Calculated properties

AlCl₃ on Al-terminated D0₂₃-ZrAl₃(110) by rev-vdW-DF2 -> ZPE change on adsorption 0.01 eV, net atoms-in-molecules (AIM) charge of the adsorbate -1.22 e, change in work function due to adsorption of one adsorbate per 1.47 nm² 0.53 eV, highest adsorbate normal-mode frequency (harmonic approximation) 451 1/cm
bixbyite In2O3 (Ia-3), Zn on In's site, on the In site with 6 O neighbours at a mean 2.19 Å, net spin 2 μB at charge +1 and 1 μB at charge 0 by HSE06 (remark: the same atoms are lower as another defect; such energies were too low in their lab check) -> Eem for electron capture at q = +1 (vertical, if radiative) 0.94 eV
substitutional Pt on the Zr site in amorphous Zr₄₁Si₁₁N₄₈, site-averaged by r²SCAN (remark: not checked against measurements; a learned potential made the glass) -> E_f of the substitutional defect relative to bulk Pt and bulk Zr 2.85 eV
clean m-HfO₂(1̄11), N atom (in C8H24N4Ta; bonded to 2 C and Ta; N-C 1.45 to 1.46 Å, N-Ta 2.02 Å) of the adsorbed product of the step Ta(NMe2)5 → Ta(NMe2)4* + NMe2*, adsorbed at a surface density of 0.76 × 10¹⁴ per cm² by r2SCAN on r2SCAN+rVV10 geometries (remark: the product may have lower forms) -> Bader atomic charge q(N) in the electronic ground state -1.25 e, Q_Bader of N (final state, incl. core-hole charge) -1.19 e, extra electrons in the adsorbate's Bader volumes with the core hole relative to the ground state (overestimate of charge transfer) 0.24
an O vacancy with added F near the interface of amorphous HfO2 on amorphous SiO2 (model 2), 0.3 Å into the amorphous HfO2 from interface 1 by HSE06 (remark: one site in one model) -> net spin moment of the cell at charge +1 0.00 μ_B, d_min of the F atom (bond to Si, q = +1) 1.638 Å, intrinsic atomic orbital charge, F atom, q = +1 -0.51 e
AlN in the layered hexagonal phase constrained flat, with anion-site O at 6.25% and compensating cation vacancies at 2.08% of cation sites, clamped to the wurtzite phase's (0001) plane at +1% biaxial strain, Al47N45O3 cell by HSE06 on r2SCAN+rVV10 geometries (remark: not checked against measurements) -> valence band offset (this phase's VBM minus the wurtzite film's, aligned on the anions) 0.44 eV, conduction-band minimum (CBM) position vs. that of the WZ film, with energies lined up at the anions 0.90 eV
rearranged amorphous Si₃N₄ with NH₂ and NH groups, one impact of a neutral 5 eV Cl atom, incidence ⊥ surface, N 1.12 Å off the incident axis at depth 4.2 Å, Si 0.41 Å off it at depth 5.2 Å, slab T = 0 K, depth from the top host atom (+ below, − above) by r2SCAN molecular dynamics (remark: one trajectory, not a mean; a learned potential made the glass) -> projectile KE after 74.8 fs 2.76 eV, projectile KE after 85.3 fs 1.24 eV, projectile KE after 131.8 fs 1.11 eV, projectile KE after 182.8 fs 1.22 eV, projectile KE after 253.3 fs 1.04 eV, projectile KE after 310.3 fs 0.67 eV
amorphous In-Ga oxide (In:Ga = 2:1), O atom (bonded to 3 In and 1 Ga at 1.85 to 2.57 Å), defect-free, quenched sample 5 by r²SCAN (remark: such values missed their lab check; a learned potential made the glass) -> C_Q(¹⁷O) -2.28 MHz, EFG asymmetry parameter η 0.54
CHC(O)CC(O)O(a) → CHC(O)CCO(a) + O(a) on the Ir(100) facet by rev-vdW-DF2 (remark: not checked against measurements) -> ΔE_rxn (species adsorbed separately) 0.36 eV
amorphous phase of In-Ga-Zn-O with 1:3:6 cation stoichiometry, O atom (bonded to 1 In and 3 Zn; 3.92 Å from the defect) at interstitial H (charge -1; as H on metal; nearest metals Zn at 1.6 Å, Zn at 1.9 Å, Zn at 2.7 Å, Ga at 2.9 Å and Zn at 3.3 Å) by r²SCAN (remark: such values missed their lab check; a learned potential made the glass; usually not the lowest form at this charge; includes a lasting rearrangement of the glass) -> C_Q(¹⁷O) 2.95 MHz, EFG asymmetry parameter η 0.58
N(CH3)2 adsorbed on Si-terminated tetragonal MoSi2(112) precovered with 1.2 N(CH3)2 per nm², 1.65 nm² surface supercell by rev-vdW-DF2 (remark: this method missed its lab check on clean surfaces) -> formation energy taking CH₄(g), NH₃(g) and H₂(g) as reference states 0.66 eV
an adatom of In on free-standing monolayer 1T-PtS2 by dielectric-dependent range-separated hybrid r2SCAN (remark: such values missed their lab check) -> (+1/0) defect level above the top of the valence band 2.06 eV, (+1/0) defect level below the bottom of the conduction band 1.10 eV, vacuum-aligned ε(+1/0) -5.20 eV
α-cristobalite SiO₂(101) slab bearing 4.9 single silanols (≡Si-OH) per square nanometer of surface, loss peak (mostly the bend of OH bonded to Hf and Si) in the infrared difference spectrum (after less before, reacting groups only, field normal to the surface, 20 cm-1 line width) of the step O-HfCl3* + tBuOH → O-HfCl2(OtBu)* + HCl (earlier: HfCl4 binds at O-H and loses Cl as HCl), 1.6 nm² supercell by r2SCAN+rVV10 (remark: such values missed their lab check in r2SCAN+rVV10; the product may have lower forms) -> band position (harmonic approximation) 1131 1/cm
amorphous In-Zn oxide (In:Zn = 1:2), In atom (bonded to 6 O; 3.81 Å from the defect) at an O vacancy holding two H (charge 0; as two H on metals; the missing O was bonded to 2 In and 2 Zn; nearest metals In at 2.1 Å, Zn at 2.2 Å, Zn at 2.4 Å, In at 2.8 Å and Zn at 3.0 Å) by r²SCAN (remark: such values missed their lab check, which had only other elements; a learned potential made the glass; includes a lasting rearrangement of the glass) -> ¹¹⁵In C_Q -184 MHz, EFG asymmetry parameter η 0.69
HI adsorbate on Pt(111) by detailed balance with unit sticking on optB88-vdW//rev-vdW-DF2 (remark: the same calculation in rev-vdW-DF2 missed its lab check on binding energies; some starts fell apart, so it may be short-lived) -> log10 of the desorption rate constant in s⁻¹ at 200 °C 7.3, log10 of the desorption rate constant in s⁻¹ at 300 °C 8.5, log10 of the desorption rate constant in s⁻¹ at 400 °C 9.3
hydroxylated β-Ga2O3(010), with 5.8 terminal OH and 5.8 bridging OH per nm², Ta atom (in C8H24N4Ta; bonded to 4 N, and to O of the surface) of the adsorbed product of the step O-H* + Ta(NMe2)5 → O-Ta(NMe2)4* + HNMe2, coverage 0.73 per nm² by HSE06 ΔSCF on r2SCAN+rVV10 geometries (remark: its lab check passed, but had no case like this; its calibration, in a metal, may not carry over; the product may have lower forms; less sure for a transition metal in a compound) -> Ta 4f7/2 BE (vs. E_vac of the adsorbate-free surface, one-point calibration to experiment) 29.20 eV
luzonite Ga3AlAs4 (P-43m), C on Al's site, an ordered alloy by r2SCAN with HSE06 band edges (remark: a charge may not be stable; this method missed its lab check on levels) -> zero-phonon line (ZPL) for hole capture at q = 0 1.15 eV, relaxation energy for hole capture in charge state 0 0.14 eV, mean phonon energy of the q → q + 1 hole-capture transition with q = 0 23 meV, lower-bound Huang-Rhys factor for capture of a hole by the defect with charge 0 5.8, classical activation energy for non-radiative capture of a hole by the defect with charge 0 1.91 eV, FWHM at room temperature of the luminescence from hole capture by a centre of charge 0 0.20 eV
aluminum nitride, gallium–vacancy complex (Ga_Al–V_Al), net magnetization 2 μB (q = -1), 1 μB (q = -2) by DD-r2SCAN (remark: such values missed their lab check) -> Eem for electron capture at q = -1 (vertical, if radiative) 2.88 eV, vertical photoionization energy for electron emission from charge state -2 4.51 eV, vertical emission energy for radiative hole capture at charge state -2 2.13 eV, vertical photoionisation energy for hole release from charge state -1 3.77 eV
substitutional copper (Cu_In) near the interface in an amorphous HfO₂-on-In₃GaZn₂O₈ stack, both layers amorphous, 0.6 Å into the amorphous In3GaZn2O8 from interface 2, at a site bonded to 6 O, Fermi level at the VBM of amorphous In3GaZn2O8, against fcc Cu and tetragonal In by HSE06 (remark: one site in one model; includes a wider rearrangement of the stack; a broken-symmetry spin state; a hybrid's energy for a metal is a doubtful reference; not checked against measurements) -> ΔHf (q = +2) 1.61 eV
clean (100) surface of TiN, reaction SiH3* → SiH2* + H* (further dissociation; following SiH3(NiPr2) → SiH3* + NiPr2*; the grafted Si is bonded to no atom of the surface), surface cell area 1.16 nm² by r2SCAN+rVV10 -> Bader net atomic charge on the reacting Ti atom, transition state 1.84 e, Bader net atomic charge on the reacting Si atom, transition state 1.53 e, Bader net atomic charge on the reacting H atom, transition state -0.51 e
bare rutile GeO2(110), ordered monolayer of the alcohol C10H5F17O (R-OH → RO* + H*, R = 1H,1H,2H,2H-perfluorodecyl, H* on a surface anion), 2.8 molecules per nm², 1 per cell by BEEF-vdW on rev-vdW-DF2 geometries (remark: not checked against measurements; sensitive to the slab's thickness) -> energy change per molecule on reaction of the gas with the uncoated surface (negative if energy is released) -1.92 eV
a-In-Ga-Zn-O (In:Ga:Zn = 1:1:4) containing an Cl_i defect, at a site where it rests at charge -1 as a chloride ion, with Cl bonded to Zn at 2.43 Å, In at 2.57 Å, Zn at 2.77 Å, Fermi level at the conduction band minimum, against ½Cl2 by HISS (remark: a learned potential made the glass; not checked against measurements; one site in one model; includes a lasting rearrangement of the glass) -> charged-state formation energy (q = -1) -2.21 eV
zinc blende ZnS, erbium at the zinc position (Er_Zn) by r²SCAN -> Bader charge of the Er atom in charge state +1 1.92 e
near-interface Ga vacancy in a pseudomorphic Al₀.₂₅Ga₀.₇₅N/GaN(0001) heterostructure, d = 6.2 Å from interface 1 into GaN, (0001) Ga-face of GaN abutting Al₀.₂₅Ga₀.₇₅N, NN: 4 N by r²SCAN (remark: one site in one model; one charge is only metastable; the defect moves or rebonds away from this site; a broken-symmetry spin state; the same calculation in HSE06 missed its lab check) -> Et − Ev (+2/+1), GaN -0.03 eV
an extra Ag atom in amorphous Mo2C, relaxed from the largest voids, mean over sites by r²SCAN (remark: a learned potential made the glass) -> Bader effective charge of Ag at its stable site, positive for electron loss -0.46 e, volume of the Bader basin of Ag at its resting site 16.3 Å^3, magnetic moment on Ag at its relaxed site 0 μ_B, minimum interatomic distance to Ag at its resting site 2.38 Å
Nb (Im-3m), Ru migration by the vacancy mechanism, path: the lowest for long-range travel, on Nb's site, paired with a vacancy of Nb by GGA-PBEsol (remark: this method makes the host too soft in shear; a loosely converged saddle; an unconfirmed saddle; this method missed its lab check) -> activation energy for migration under hydrostatic strain, volume change -1.5% 1.648 eV, activation energy for migration under hydrostatic strain, volume change +1.5% 1.618 eV, minimum hopping barrier among orientations at ε_biaxial = -2% in the (110) plane 1.548 eV, minimum hopping barrier among orientations at ε_biaxial = +2% in the (110) plane 1.558 eV, migration energy at -1% strain under uniaxial stress along [100], most favorable orientation 1.630 eV, migration energy at +1% strain under uniaxial stress along [100], most favorable orientation 1.629 eV
gas-phase ligand exchange SnCl2 + Al(N(CH3)2)3 → Sn(N(CH3)2)Cl + Al(N(CH3)2)2Cl by r2SCAN-D4//ωB97X-D3(BJ) (remark: not checked against measurements) -> ΔH of reaction at 298 K -13.6 kJ/mol
amorphous-phase SrTiO₃, reaction Ti-O + NH3 → Ti-NH2 + H-O of one molecule with one Ti-O bond, at a representative 1.83 Å Ti–O bond, attacked Ti coordinated by 5 O, leaving O by 2 Ti and 2 Sr at 90°, 94° and 129° to the bond by rev-vdW-DF2 on r2SCAN+rVV10 geometries (remark: the same calculation in r2SCAN+rVV10 missed its lab check on reaction energies; a learned potential made the glass; other bonds change too; the search is unsure in glasses with a metal; the attacked bond doesn't fully break) -> ΔE_rxn (vs. free molecule + empty glass, negative = favourable) 1.22 eV
Pr-doped m-Hf₀.₅Zr₀.₅O₂ (P21/c), 12.5 cat% Pr, with 3.12% compensating O vacancies, zero stress, one Hf₁₄Zr₁₄Pr₄O₆₂ special quasirandom structure (SQS) by r2SCAN+rVV10 -> effective coordination of O atoms 3.3, mean bond length at O sites 2.145 Å
aqueous cleavage of the Si-N bond of the silicon oxynitride cluster model Si(OSiH₃)₃-NHSiH₃ by two HF, 3 extra explicit H2O, [preassociated etchant] = 1 M, associative mechanism by PBE0-D3(BJ)/SMD//B3LYP-D4 (remark: this method missed its lab check; ωB97M-V's Si-N barriers are far below those from measured etch rates) -> Gibbs free energy barrier at 25 °C (largest rise from the reactants or any preceding minimum) 56.6 kJ/mol, log10(k_Eyring/s⁻¹) per bond at 25 °C with 1 mol/L pre-associated etchant 2.9
TiAlN₂ (I4₁/amd), boron trapped by the aluminum vacancy, B coordinated by 3 N, one Ti_Al antisite, vacancy formation included, B from B₂H₆ releasing H₂, removed Al referenced to elemental Al by r²SCAN (remark: not checked against measurements) -> solution energy E_sol excluding zero-point energy 2.80 eV, ZPE-corrected solution energy 2.50 eV
the gas-phase oxidative addition Ru(cod)(CO)2 + HCl → RuH(cod)Cl(CO)2, cod: 1,5-cyclooctadiene by PBE0-D3(BJ)//ωB97X-D3(BJ) (remark: the same calculation in ωB97M-V missed its lab check on transition metals' reaction enthalpies) -> ΔH of reaction at 298 K -129.7 kJ/mol